YScAl2N4 (P2/m, monoclinic), -1.5% (001) biaxial strain; optB88-vdW; V/N 11 Å^3/atom
MnB2ZrO6 (R-3, rhombohedral), in the MgB2ZrO6 lattice; PBEsol; net spin moment 0.5 μB per atom
Zn3Ge2 (P4/mbm, tetragonal), at 8 GPa; PBE; V/N 16 Å^3/atom
indium monosulfide, free-standing 2D crystal, ΔL/L0 = +3.2% along the in-plane direction orthogonal to a shortest lattice vector, other dimensions clamped; LDA; strain energy Es 6.269 meV per atom; in-plane uniaxial stress (+ tensile, − compressive) 1.966 N/m